{"compound": "reaction Zr(MeCp)* → Zr(cyclo[C(CH2)CHCHCHCH])* + H* on Si-terminated ZrSi2(021) (axes c < a < b)", "method": "rev-vdW-DF2", "remark": "this method puts whole depositions too far uphill", "reaction energy for separately adsorbed reactants and products [eV]": -0.11}
{"compound": "non-crystalline SiO2 with 4.1 surface OH per nm²", "system": "reaction O-SiMe(OMe)2* + H2O → O-SiMe(OH)(OMe)* + MeOH (co-reactant's ligand exchange; following O-H* + SiMe(OMe)3 → O-SiMe(OMe)2* + MeOH; the grafted Si is bonded to one O of the surface), in-plane supercell area 1.45 nm²", "method": "transition-state theory on ωB97M-V//r2SCAN+rVV10", "remark": "r2SCAN+rVV10 missed its lab check on barriers; one patch of a glass that a learned potential made", "base-10 logarithm of the per-site rate (s⁻¹, per free site) of barrier crossing from the gas at 1 Torr and 100 °C": -8.6, "base-10 logarithm of the per-site rate (s⁻¹, per free site) of barrier crossing from the gas at 1 Torr and 200 °C": -6.6, "base-10 logarithm of the per-site rate (s⁻¹, per free site) of barrier crossing from the gas at 1 Torr and 300 °C": -5.3, "base-10 logarithm of the per-site rate (s⁻¹, per free site) of barrier crossing from the gas at 1 Torr and 400 °C": -4.4, "log10 of the surface reaction rate constant in s⁻¹, starting from the adsorbed state, at 100 °C": -3.5, "log10 of the surface reaction rate constant in s⁻¹, starting from the adsorbed state, at 200 °C": -0.4}
{"compound": "uncovered (111) face of iridium", "system": "surface Ir atom (bonded to 9 Ir, and to N of the adsorbate; 0.1 Å above the adsorbate-free surface's top heavy atom) beside intact adsorbed N2O, 0.98 nm⁻² coverage", "method": "PBEsol ΔSCF on r2SCAN+rVV10 geometries", "remark": "at best metastable, as a reacted form is lower", "Ir 4f7/2 XPS peak position on a Fermi-referenced binding-energy scale calibrated with one measured line [eV]": 60.78, "EB(Ir 4f7/2) − EB(substrate Ir 4f7/2) [eV]": -0.03}
{"compound": "amorphous indium gallium zinc oxide with an atomic ratio of In:Ga:Zn = 5:1:3", "system": "Zn atom (bonded to 4 O; 3.56 Å from the defect) at interstitial H (charge +1; as a hydroxyl; nearest metals Zn at 2.2 Å, Ga at 2.5 Å, In at 2.7 Å, In at 2.7 Å and In at 2.7 Å)", "method": "LAK on r2SCAN geometries", "remark": "such values missed their lab check; a learned potential made the glass; the structure isn't a minimum in HSE06", "C_Q(⁶⁷Zn) [MHz]": 17.6}
{"compound": "In-Zn-O in the amorphous phase (In:Zn at. ratio 5:1)", "system": "In atom (neighbours O at 2.04, 2.10, 2.11 and 2.34 Å; H at 1.87 Å; nearest metal In at 3.36 Å; 1.87 Å from the defect) at interstitial H (charge -1; as H on metal; nearest metals In at 1.9 Å, In at 2.0 Å, In at 2.7 Å, In at 2.9 Å and In at 3.4 Å)", "method": "HSE06 on r2SCAN geometries", "remark": "such values missed their lab check, which had only other elements; a learned potential made the glass; usually not the lowest form at this charge; includes a lasting rearrangement of the glass", "¹¹⁵In C_Q [MHz]": 82, "EFG tensor asymmetry": 0.43}
{"compound": "polar Pca2₁ Hf0.5Zr0.5O2 containing Tm on 18.8% of cation sites together with compensating O-site vacancies on 4.69% of O sites", "system": "no applied stress, random alloy modelled by one Hf13Zr13Tm6O61 SQS, single-domain, axis convention: 1 the longest axis, 3 parallel to P on the fluorite-referenced branch", "method": "DFT-r2SCAN", "remark": "not checked against measurements; the polar phase is strongly distorted", "piezoelectric coefficient d33 [pm/V]": -0.6, "piezoelectric coefficient d31 [pm/V]": 0.7, "piezoelectric coefficient d32 [pm/V]": -1.8, "piezoelectric coefficient d15 [pm/V]": 3.1, "piezoelectric coefficient d24 [pm/V]": 10.7, "effective piezoelectric coefficient d33,f of a clamped film along c [pm/V]": -1.00}
{"compound": "reaction Ru(cyclo[CH2CHCHCHCHCH])(PhEt)* → Ru(PhEt)* + cyclo[CH2CHCHCHCHCH]* on Ru(10-15)", "system": "PhEt: ethylbenzene", "method": "harmonic transition-state theory on r2SCAN+rVV10//rev-vdW-DF2", "remark": "the same calculation in rev-vdW-DF2 missed its lab check on barriers; the barrier may be far too high, as the path may not begin at the reactant's lowest pose; no saddle, as the path falls straight to the products", "decadic logarithm of the forward rate coefficient in s⁻¹ at 200 °C": 5.8, "decadic logarithm of the forward rate coefficient in s⁻¹ at 300 °C": 7.1, "decadic logarithm of the forward rate coefficient in s⁻¹ at 400 °C": 8.0, "lg(k_rev/s⁻¹) at 300 °C, site-normalised, unit coverages": -1.0}
{"compound": "clean RuAl(110) slab", "system": "C atom (bonded to H, N and C, and to Al and Ru of the surface) of intact adsorbed pyridine, 1.00 nm⁻² coverage", "method": "PBEsol ΔSCF on r2SCAN+rVV10 geometries", "remark": "not checked against measurements", "core-level C 1s binding-energy shift (relative to C bonded to H, N and C in gaseous pyridine, after adding the adsorbate-free surface's work function) [eV]": -1.48}
{"compound": "isolated neutral V–Sb atom pair", "system": "lowest-energy state found, ratio of the interatomic potential to the unscreened nuclear repulsion", "method": "scalar-relativistic r2SCAN", "remark": "not checked against measurements; r2SCAN's free V atom has a configuration that isn't the lowest in CCSD(T)", "screening function χ at an internuclear separation of 1 Å": 0.00985, "screening function χ at an internuclear separation of 1.1 Å": 0.00725, "screening function χ at an internuclear separation of 1.2 Å": 0.00519, "screening function χ at an internuclear separation of 1.3 Å": 0.00368, "screening function χ at an internuclear separation of 1.4 Å": 0.00258, "screening function χ at an internuclear separation of 1.5 Å": 0.00178}
{"compound": "aqueous cleavage of the Zn-O bond of Zn(OH)(H2O)2-OZn(OH)(H2O)2 (a cluster model of an oxide of In, Ga, Zn or Sn, such as IGZO or ITO) by HF with H3O⁺", "system": "with 3 extra waters treated explicitly, 1 mol L⁻¹ preassembled etchant, metal first coordinates the incoming group", "method": "LC-ωPBE-D3(BJ)/SMD//B3LYP-D4", "remark": "this method missed its lab check; includes the metal's uptake of water; the metal may hold too few waters; forms with a further bridge, which can be much lower, were left out", "free energy of the pre-reaction complex with respect to the isolated reactants at 25 °C [kJ mol⁻¹]": -98.4, "activation free energy from the separated reactants to the first transition state (Zn–F bond formation) at 25 °C [kJ mol⁻¹]": -84.8, "G_rel of the intermediate after coordination of a new non-water ligand to the metal and before bond cleavage (25 °C, reference: separated reactants) [kJ mol⁻¹]": -94.1, "Gibbs energy of the Zn–O cleavage transition state (TS2) at 25 °C measured from the reactants at infinite separation [kJ mol⁻¹]": -65.2, "product-complex free energy at 25 °C, referenced to the free reactants [kJ mol⁻¹]": -81.2}
{"compound": "amorphous carbon-doped silicon oxide (SiCOH) with a methyl/Si molar ratio of unity (represented by Si22C22O33H66)", "system": "reaction Si-CH3 + H2 → Si-H + CH4 of one molecule with one Si-CH3 bond, one bond chosen for a low TS, 1.86 Å long, coordination 2 O + 2 C at the attacked Si and 3 H + 1 Si at the leaving C, angles to the bond at that C 110°, 111°, 112°", "method": "r2SCAN on r2SCAN+rVV10 geometries", "remark": "not checked against measurements; the glass is a bond-switching model", "relative energy ΔE of the reactant complex (free gas + empty glass = 0) [eV]": 0.01}
{"compound": "reaction C2H6(a) → C2H5(a) + H(a) on PtSi(011), Si termination, b < a < c axis convention", "method": "harmonic transition-state theory on optB88-vdW//rev-vdW-DF2", "remark": "the same calculation in rev-vdW-DF2 missed its lab check on barriers", "decadic logarithm of the forward rate coefficient in s⁻¹ at 200 °C": -1.2, "decadic logarithm of the forward rate coefficient in s⁻¹ at 300 °C": 0.9, "decadic logarithm of the forward rate coefficient in s⁻¹ at 400 °C": 2.4, "lg(k_rev/s⁻¹) at 300 °C, site-normalised, unit coverages": -6.7, "log10 of the fraction of gas-phase collisions with the surface that lead to reaction at 300 °C": -10.5}
{"compound": "c-BN", "system": "boron monovacancy (V_B), defects of charge -3 at 1×10²⁰ cm⁻³, 300 K, single-mode relaxation time approximation, no scattering by free electrons or holes", "method": "r2SCAN + T-matrix and Boltzmann transport", "remark": "this method missed its lab check on dopants that give free carriers; the defect's scattering is probably a little low; a lower structure may have been missed; this charge state may not be the stable one", "vibrational frequency below which modes carry 50% of the phonon heat flux [THz]": 7.2, "phonon mean free path ℓ at which the normalised accumulated κ is 50% [nm]": 400}
{"compound": "Si", "space_group": "Fd-3m", "system": "ordered substitutional alloy with As occupying 1/16 of the Si sites, modeled as electrically neutral Si15As in a F-43m cell", "method": "RPBE", "mean a-axis lattice parameter in terms of the host cell [angstrom]": 5.506}
{"compound": "gas-phase DEA reaction MnF4 + e⁻ → MnF3⁻ + F", "method": "ωB97M-V//ωB97X-D3(BJ)", "remark": "not checked against measurements", "thermochemical threshold at 0 K [eV]": -1.23}
{"compound": "CH3N(ads) → CH3(ads) + N(ads) on NiAl(110) with mixed Al/Ni termination", "method": "harmonic transition-state theory on optB88-vdW//rev-vdW-DF2", "remark": "the same calculation in rev-vdW-DF2 missed its lab check on barriers", "decadic logarithm of the forward rate coefficient in s⁻¹ at 200 °C": -6.8, "decadic logarithm of the forward rate coefficient in s⁻¹ at 300 °C": -3.2, "decadic logarithm of the forward rate coefficient in s⁻¹ at 400 °C": -0.7, "lg(k_rev/s⁻¹) at 300 °C, site-normalised, unit coverages": 2.1}
{"compound": "bare TiN(100)", "system": "reaction [C6H5N]H* + MoF6 → [C6H5N]MoF5* + HF at a full inhibitor layer of aniline (bound by aniline → C6H6N* + ½ H2; 4.5 per nm²), less one molecule per cell,, 1.78 nm² cell", "method": "optB88-vdW//r2SCAN+rVV10", "remark": "not checked against measurements; the top may be a constrained point on the way into the layer", "apparent activation energy relative to the separated reactants [eV]": -1.11}
{"compound": "an isolated pair of neutral K and Tc atoms", "system": "lowest electronic state found, classical scattering by the repulsive part of the potential, by centre-of-mass energy", "method": "scalar-relativistic MP2", "remark": "not checked against measurements; less sure, as one determinant describes the pair poorly", "cross section for momentum transfer at an energy of 100 eV [Å²]": 3.94, "cross section for momentum transfer at an energy of 300 eV [Å²]": 2.42, "cross section for momentum transfer at an energy of 1000 eV [Å²]": 1.29, "cross section for momentum transfer at an energy of 3000 eV [Å²]": 0.630}
{"compound": "HfO2/SiO2 on Si(110)", "system": "Hf atom (bonded to 5 O at 1.91 to 2.17 Å; 2.3 Å into the amorphous HfO2 from the SiO2/HfO2 interface nearest the channel's upper face) in a stack", "method": "r2SCAN ΔSCF on HSE06 geometries", "remark": "atoms' shifts narrowly missed their lab check; one small model of the interface; a final state kept from drawing electrons into an empty level; the frozen core made Hf's shifts 21% too large in test molecules", "Hf 4f XPS peak shift towards higher binding energy from the average position inside the amorphous HfO2 [eV]": 0.17}
{"compound": "Si2N2O", "space_group": "Cmc21", "system": "vacancy of N, charge -2, spin 1/2, about C1 symmetry, nucleus: N with 3 Si at 1.70 to 1.80 Å, 3.88 Å from the atom with the most spin", "method": "r2SCAN on HSE06 geometries", "remark": "in a test radical the isotropic part was over 25% off the all-electron value", "a_iso(¹⁴N) [MHz]": 28.3, "nitrogen-14 anisotropic hyperfine parameter (A∥ − a)/2 [MHz]": 1.59}
{"compound": "hydroxylated m-ZrO2(-111) surface (4.5 bridging OH/nm²)", "system": "reaction O-H* + HfCl4 → O-HfCl3* + HCl at a full inhibitor layer of acetylacetone (enol) (bound by Hacac + OH* → C5H7O2* + H2O; 3.0 per nm²), in-plane cell area 1.33 nm²", "method": "ωB97M-V//r2SCAN+rVV10", "remark": "not checked against measurements; from a constrained structure, not a true saddle", "apparent activation energy relative to the separated reactants [eV]": -0.22, "activation barrier from the adsorbed state [eV]": 0.20, "shift of the transition-state energy by the inhibitor, inhibited less uninhibited surface, each at its best site [eV]": 2.19}
{"compound": "amorphous indium gallium zinc oxide with an atomic ratio of In:Ga:Zn = 1:2:1", "system": "O atom (neighbours Ga at 1.81 Å (which has 4 O), Ga at 1.82 Å (4 O), Zn at 1.98 Å (4 O)), pristine, quenched model 4, 1 eV broadening, energies calibrated against the measured ZnO peak", "method": "LAK with a full core hole on r2SCAN geometries", "remark": "not checked against measurements; a learned potential made the glass", "O K-edge XAS cross section at the maximum of the sole peak [Mb]": 1.24}
{"compound": "brookite TiO2 with 2 Al for Ti and 2 Ta for Ti in 8 formula units", "system": "lowest in energy of the arrangements tried, cell shape and volume relaxed", "method": "DFT (LDA)", "remark": "the same calculation in r2SCAN+rVV10 missed its lab check; these methods wrongly put other TiO2 phases below rutile; the brookite cell's phonons weren't tested", "energy difference ΔE relative to the rutile structure [meV per formula unit]": -32.7}
{"compound": "(111)B-oriented GaAs with a clean 2×2 surface", "system": "reaction PH3(g) → PH2* + H* (dissociative adsorption) at two atoms of one trimer (bare As and bare As), in-plane supercell area 1.66 nm²", "method": "r2SCAN+rVV10", "remark": "this method missed its lab check on barriers", "activation energy from the adsorbed state [eV]": 1.57, "TS energy vs. separated reactants [eV]": 1.33, "reverse activation barrier Ea(rev) [eV]": 1.35, "effective energy barrier (largest climb from any state to any later state on the path) [eV]": 1.57}
{"compound": "non-crystalline Al2O3 with 7.2 surface OH groups per square nanometer", "system": "trimethoxy(phenyl)silane adsorbed, 2.22 nm² surface unit cell, gas-phase pressure of 10 Pa", "method": "transition-state theory on optB88-vdW//r2SCAN+rVV10", "remark": "not checked against measurements; one patch of a glass that a learned potential made; the slab has a lower form", "log10 of the equilibrium fractional coverage by the intact molecule at 250 °C, ignoring reactions": -0.5}
{"compound": "P21/c ZrO2 co-doped with 6.25% Gd on the cation sublattice and 3.12% F on the anion sublattice", "system": "fully relaxed, single Zr30Gd2O62F2 SQS", "method": "r2SCAN+rVV10", "F effective coordination number": 2.9, "mean bond distance of F to its bonded neighbours [angstrom]": 2.202}
{"compound": "monoclinic P21/c phase of HfO2 with 12.5% substitutional Mo on the cation sublattice, compensated by vacancies on 6.25% of the same sublattice", "system": "fully relaxed, single Hf26Mo4O64 SQS", "method": "r2SCAN+rVV10", "mean static relative permittivity at constant strain": 19.2, "ε_min^S (static, smallest principal value)": 15.6, "intermediate principal static dielectric constant at constant strain": 20.7, "maximum principal value of the clamped static dielectric tensor (constant strain)": 21.3}
{"compound": "SiBrCl3(ads) → SiCl3(ads) + Br(ads) on Si-terminated tetragonal WSi2(112)", "method": "optB88-vdW//rev-vdW-DF2", "remark": "the same calculation in rev-vdW-DF2 missed its lab check", "activation energy (Ea) relative to the adsorbed reactant state [eV]": 0.39, "transition-state energy relative to the gas-phase reactant [eV]": -0.17}
{"compound": "oxygen vacancy (V_O) in the vicinity of the Si4O5N2/Si(001) interface", "system": "0.3 Å into the amorphous Si4O5N2 from interface 1, total charge 0, reaction: Si-Si + NH3 → Si-NH2 + H-Si", "method": "DFT-r2SCAN", "remark": "one path at one site in one model; an end point may not be fully relaxed; not checked against measurements", "reaction energy [eV]": -0.70}
{"compound": "clean (110) facet of W", "system": "tetrakis(dimethylamido)titanium adsorbed, 1.13 nm² surface unit cell, gas-phase pressure of 10 Pa", "method": "transition-state theory on r2SCAN+rVV10", "log10 of the equilibrium fractional coverage by the intact molecule at 250 °C, ignoring reactions": 0.0}
{"compound": "gaseous SnOF⁺", "system": "singlet, cation of: fluorooxotin", "method": "r2SCAN-D4//ωB97X-D3(BJ)", "remark": "a ground state's spin is unsure", "singlet-to-triplet electronic energy change [eV]": 0.40}
{"compound": "adlayer of dmap on Si-terminated NiSi2(111)", "system": "1.54 nm² cell, dmap: 1-dimethylamino-2-propoxide", "method": "RPBE//rev-vdW-DF2", "remark": "not checked against measurements; the surface itself rearranges; a forced packing, past saturation", "average formation energy per adsorbate at a coverage of 5.2 nm⁻², relative to gas-phase CH4, H2O, NH3 and H2 [eV]": 7.26, "average formation energy per adsorbate at a coverage of 5.9 nm⁻², relative to gas-phase CH4, H2O, NH3 and H2 [eV]": 8.31}